DFT results

crystal & case & theory & remark & result \\
\hline
bare NiAl(110) & C atom (bonded to 3 H and Si; one of 3 alike) of intact adsorbed SiMe3F, coverage 1.08 per nm² & r2SCAN ΔSCF on r2SCAN+rVV10 geometries & not checked against measurements & initial-state part of the C 1s shift (relative to C bonded to 3 H and Si in gaseous SiMe3F, after adding the adsorbate-free surface's work function) 1.13 eV \\
(101) surface of α-cristobalite SiO$_2$ with a single-silanol density of 4.9 nm⁻² & C atom (in C2F3O2; bonded to 2 O and C) of the adsorbed product of the step OH* + CF3COOH → O2CCF3* + H2O, adsorbate coverage of 0.61 per nm² & r2SCAN ΔSCF on r2SCAN+rVV10 geometries & not checked against measurements; the product may have lower forms & initial-state C 1s binding energy shift with respect to C bound to 2 O and another C in gaseous CF$_3$COOH 0.34 eV \\